DD-PBE0 on HSE06 geometries predicts that a defect pair of a missing silicon atom and a substitutional chlorine impurity at the carbon site in 4H-silicon carbide (4H polytype, charge +1, spin 1, on the hexagonal site of Si and the quasi-cubic site of C, about Cs symmetry, nucleus: C with 4 Si at 1.88 to 1.89 Å, 2.96 Å from the atom with the most spin, mean of 2 alike) has a ¹³C Fermi contact term a of 6.83 MHz, a dipolar ¹³C hyperfine coupling constant T (A∥ = a_iso + 2T) of 1.69 MHz and a Voronoi spin population of the atom of 0.031 electrons.